Calculations on a nitrogen interstitial defect in 3C-silicon carbide (within the relaxation time approximation at 300 K, 1 × 10^20 defects per cm^3, each with charge +1 and 2 unpaired electrons, no scattering by free carriers) with PBEsol (partly with r²SCAN force constants) + T-matrix and Boltzmann transport (remark: the same calculation in r2SCAN missed its lab check on dopants that give free carriers; the defect's scattering is probably a little low; leaves out scattering by the defect's spin or reorientation; may not be converged in the phonon mesh; from a small supercell, whose images affect the defect strongly) yield a phonon frequency (below which 50% of the heat is carried) of 2.9 THz and a phonon mean free path (below which 50% of the heat is carried) of 860 nm. Calculations on a substitutional selenium impurity at the oxygen site in α-alumina (R-3c) (defect charge +4, off-center Se resembling an interstitial next to a vacancy, scattering by free carriers excluded, 1e20 defects per cm³, at 300 K within the RTA) with HSE06 (partly with r²SCAN force constants) + T-matrix and Boltzmann transport (remark: the same calculation in r2SCAN missed its lab check on dopants that give free carriers; the defect's scattering is probably a little low) yield a phonon frequency (below which 50% of the heat is carried) of 3.5 THz and a phonon mean free path (below which 50% of the heat is carried) of 54 nm. Calculations on a substitutional manganese impurity at the gallium site in beta-gallium oxide (C2/m) (six-fold coordinated Ga site, neutral charge, 4 unpaired e⁻, 1e20 defects per cm³, 300 K, relaxation time approx.) with r²SCAN + T-matrix and Boltzmann transport (remark: this method missed its lab check; leaves out scattering by the defect's spin or reorientation) yield a phonon frequency (below which 50% of the heat is carried) of 2.2 THz and a phonon mean free path (below which 50% of the heat is carried) of 78 nm. Calculations on a substitutional iron impurity at the zirconium site in monoclinic zirconia (within the relaxation time approximation at 300 K, 1 × 10^20 defects per cm^3, each with charge -1 and 5 unpaired electrons, no scattering by free carriers) with r²SCAN + T-matrix and Boltzmann transport (remark: this method missed its lab check on dopants that give free carriers; the defect's scattering is probably a little low; leaves out scattering by the defect's spin or reorientation; the host's anharmonic force constants fit less well than usual) yield a phonon frequency (below which 50% of the heat is carried) of 2.9 THz and a phonon mean free path (below which 50% of the heat is carried) of 19 nm. Calculations on Co on B's site in BN (F-43m) (neutral, 2 unpaired electrons, 1e20 defects/cm³, 300 K, relaxation-time approximation) with r²SCAN + T-matrix and Boltzmann transport (remark: this method missed its lab check; leaves out scattering by the defect's spin or reorientation; rough, as its electronic state depends on the k-points; the force constants are rough) yield a phonon frequency (below which 50% of the heat is carried) of 9.9 THz and a phonon mean free path (below which 50% of the heat is carried) of 73 nm. With HSE06 (partly with r²SCAN force constants) + T-matrix and Boltzmann transport, we obtain for Mg on Hf's site in monoclinic HfO2 (P21/c) (charge +1, 1 unpaired electron, no free-carrier scattering, 1e20 defects/cm³, 300 K, relaxation-time approximation) (remark: the same calculation in r2SCAN missed its lab check on dopants that give free carriers; the defect's scattering is probably a little low; leaves out scattering by the defect's spin or reorientation; the host's anharmonic force constants fit less well than usual) a phonon frequency (below which 50% of the heat is carried) of 2.1 THz and a phonon mean free path (below which 50% of the heat is carried) of 28 nm. Calculations on Ge on Te's site in ZnTe (F-43m) (charge -2, no free-carrier scattering, 1e20 defects/cm³, 300 K, relaxation-time approximation) with r²SCAN + T-matrix and Boltzmann transport (remark: this method missed its lab check on dopants that give free carriers; the defect's scattering is probably a little low; the change in the bonds probably reaches beyond the atoms calculated) yield a phonon frequency (below which 50% of the heat is carried) of 0.94 THz and a phonon mean free path (below which 50% of the heat is carried) of 420 nm. With r²SCAN + T-matrix and Boltzmann transport, we obtain for a nickel interstitial defect in B3 aluminum phosphide (BTE-RTA at 300 K, neutral defect density of 1e20 cm^-3) (remark: this method missed its lab check; rough, as an atom is too loosely held to be harmonic) a phonon frequency (below which 50% of the heat is carried) of 3.2 THz and a phonon mean free path (below which 50% of the heat is carried) of 130 nm. With PBEsol (partly with r²SCAN force constants) + T-matrix and Boltzmann transport, we obtain for a substitutional chromium impurity at the aluminum site in zinc-blende aluminum arsenide (within the relaxation time approximation at 300 K, 1 × 10^20 defects per cm^3, each with charge -1 and 4 unpaired electrons, no scattering by free carriers) (remark: the same calculation in r2SCAN missed its lab check on dopants that give free carriers; the defect's scattering is probably a little low; leaves out scattering by the defect's spin or reorientation; from a small supercell, whose images affect the defect strongly; sensitive to a small gap between the defect's levels) a phonon frequency (below which 50% of the heat is carried) of 2.6 THz and a phonon mean free path (below which 50% of the heat is carried) of 86 nm. With r²SCAN + T-matrix and Boltzmann transport, we obtain for a substitutional manganese impurity at the zinc site in wurtzite zinc oxide (charge state 0, 5 unpaired spins, defect concentration 1e20 cm⁻³, at 300 K in the relaxation time approximation) (remark: this method missed its lab check; leaves out scattering by the defect's spin or reorientation) a phonon frequency (below which 50% of the heat is carried) of 2.2 THz and a phonon mean free path (below which 50% of the heat is carried) of 110 nm. With PBEsol (partly with r²SCAN force constants) + T-matrix and Boltzmann transport, we obtain for a carbon interstitial defect in zinc-blende GeSi (ordered approximant, q = +1 defect with 1 unpaired e⁻, 1E20 defects/cc, 300 K, relaxation-time approx., free-carrier scattering not included) (remark: the same calculation in r2SCAN missed its lab check on dopants that give free carriers; leaves out scattering by the defect's spin or reorientation; from a small supercell, whose images affect the defect strongly; the real, disordered material conducts heat much less well) a phonon frequency (below which 50% of the heat is carried) of 1.2 THz and a phonon mean free path (below which 50% of the heat is carried) of 740 nm. With PBEsol (partly with r²SCAN force constants) + T-matrix and Boltzmann transport, we obtain for a nickel interstitial defect in wurtzite gallium nitride (P6<sub>3</sub>mc) (BTE-RTA at 300 K, neutral defect density of 1e20 cm^-3) (remark: the same calculation in r2SCAN missed its lab check; rough, as an atom is too loosely held to be harmonic) a phonon frequency (below which 50% of the heat is carried) of 3.7 THz and a phonon mean free path (below which 50% of the heat is carried) of 110 nm.